Simulation summary

With HSE06, with r2SCAN's spin-orbit correction, we obtain for AgCuCdSnS4 (I-4, No. 82) a calculated photodiode Eg of 1.08 eV.

With HSE06, with r2SCAN's spin-orbit correction, we obtain for Ge2WO5 (P21/c) (wavelength: 248, thickness: 2000, diameter: 50, bias: 3, gap: HSE06, bands: semilocal) a calculated photodiode Eg of 3.32 eV.

With HSE06, with r2SCAN's spin-orbit correction, we obtain for Mg5Se4S (Immm, No. 71) a calculated photodiode Eg of 2.64 eV.

With HSE06, with r2SCAN's spin-orbit correction, we obtain for PbBi2Se4 (R-3m, No. 166) (wavelength: 1000, thickness: 2500, diameter: 30, bias: 5, gap: HSE06, bands: semilocal) a calculated photodiode Eg of 0.27 eV.

With HSE06, with r2SCAN's spin-orbit correction, we obtain for Tl2CeAg2S4 (C2/m, No. 12) a calculated photodiode Eg of 1.49 eV.

With HSE06, with r2SCAN's spin-orbit correction, we obtain for K4Bi2O5 (P-1) a calculated photodiode Eg of 3.70 eV.

With HSE06, with r2SCAN's spin-orbit correction, we obtain for MgCd4TeS4 (I-4, No. 82) (wavelength: 670, thickness: 2500, diameter: 30, bias: 5, gap: HSE06, bands: semilocal) a calculated photodiode Eg of 2.19 eV.

With HSE06, with r2SCAN's spin-orbit correction, we obtain for KIrS2 (R-3m, No. 166) a calculated photodiode Eg of 2.35 eV.

With HSE06, without spin-orbit coupling, we obtain for FePS (P21/c, No. 14) a calculated photodiode Eg of 1.19 eV.

With HSE06, with r2SCAN's spin-orbit correction, we obtain for orthorhombic BaSi2 a calculated photodiode Eg of 1.28 eV.

With HSE06, with r2SCAN's spin-orbit correction, we obtain for NaInS2 (R-3m, No. 166) a calculated photodiode Eg of 2.81 eV.

Calculations on X2-Y2SiO5 (C2/c, No. 15) with HSE06, with r2SCAN's spin-orbit correction yield a calculated photodiode Eg of 6.51 eV.

Calculations on KSbP2S6 (P21, No. 4) with HSE06, with r2SCAN's spin-orbit correction yield a calculated photodiode Eg of 3.03 eV.

Calculations on Ca5Au2N4 (P4/ncc, No. 130) with HSE06, with r2SCAN's spin-orbit correction yield a calculated photodiode Eg of 1.07 eV.

With HSE06, with r2SCAN's spin-orbit correction, we obtain for Sr(OH)2 (Pnma, No. 62) a calculated photodiode Eg of 6.07 eV.

With HSE06, with r2SCAN's spin-orbit correction, we obtain for HfSnO4 (P2/c, No. 13) (wavelength: 193, thickness: 1200, diameter: 40, bias: 3, gap: HSE06, bands: semilocal) a calculated photodiode Eg of 5.27 eV.

With HSE06, with r2SCAN's spin-orbit correction and a shift set by hand, we obtain for Mg2In2Se5 (P-3m1, No. 164) (wavelength: 670, thickness: 2000, diameter: 20, bias: 3, gap: HSE06, bands: semilocal, shift: 0.38) (remark: with an input set by hand) a calculated photodiode Eg of 1.70 eV.

Calculations on Mg3ZnO4 (Cm, No. 8) with HSE06, without spin-orbit coupling yield a calculated photodiode Eg of 4.32 eV.

Calculations on BaYAgTe3 (Cmcm, No. 63) with HSE06, with r2SCAN's spin-orbit correction yield a calculated photodiode Eg of 1.13 eV.

With HSE06, with r2SCAN's spin-orbit correction, we obtain for Ba3SiO5 (I4/mcm, No. 140) a calculated photodiode Eg of 4.99 eV.

Calculations on LaAuO3 (Pbcm) with HSE06, with r2SCAN's spin-orbit correction yield a calculated photodiode Eg of 3.45 eV.

With HSE06, with r2SCAN's spin-orbit correction, we obtain for AsS2 (P21, No. 4) a calculated photodiode Eg of 2.05 eV.

With HSE06, with r2SCAN's spin-orbit correction, we obtain for PbS3 (P21/m, No. 11) a calculated photodiode Eg of 1.18 eV.

Calculations on LuAl3C3 (P63/mmc, No. 194) with HSE06, with r2SCAN's spin-orbit correction yield a calculated photodiode Eg of 0.69 eV.

With HSE06, with r2SCAN's spin-orbit correction, we obtain for GaGeO3 (P-31m, No. 162) a calculated photodiode Eg of 3.93 eV.

With HSE06, with r2SCAN's spin-orbit correction, we obtain for ZnInAsTe (R3m, No. 160) a calculated photodiode Eg of 0.83 eV.

With HSE06, with r2SCAN's spin-orbit correction, we obtain for PbAl2S4 (Cccm, No. 66) a calculated photodiode Eg of 2.90 eV.

With HSE06, without spin-orbit coupling, we obtain for Zn2SiO5 (Imm2, No. 44) a calculated photodiode Eg of 4.40 eV.

With HSE06, with r2SCAN's spin-orbit correction, we obtain for Ba2Pd(AsO4)2 (C2/m, No. 12) (wavelength: 193, thickness: 2000, diameter: 50, bias: 3, gap: HSE06, bands: semilocal) a calculated photodiode Eg of 3.65 eV.

With HSE06, with r2SCAN's spin-orbit correction and a shift set by hand, we obtain for Ca3ZnTe4 (P-43m, No. 215) (wavelength: 355, thickness: 2000, diameter: 80, bias: 5, gap: HSE06, bands: semilocal, shift: 0.76) (remark: with an input set by hand) a calculated photodiode Eg of 3.20 eV.

Calculations on GeSe2 (I-42d, No. 122) with HSE06, with r2SCAN's spin-orbit correction yield a calculated photodiode Eg of 2.49 eV.

Calculations on SrGeO3 (P-1, No. 2) with HSE06, with r2SCAN's spin-orbit correction yield a calculated photodiode Eg of 5.36 eV.